DFT results

PBEsol on HSE06 geometries predicts that interstitial Zr in diamond cubic Si in Fd-3m (charge 0, spin 1, about C3v symmetry, nucleus: Si with 4 Si at 2.33 to 2.35 Å, 4.54 Å from the atom with the most spin, mean of 6 alike) (remark: the ground state is unsure; not fully relaxed; the isotropic part lacks core polarization) has an isotropic hyperfine interaction with the ²⁹Si nucleus of -10.8 MHz and a ²⁹Si anisotropic hyperfine parameter b (with A∥ = a + 2b) of -0.10 MHz.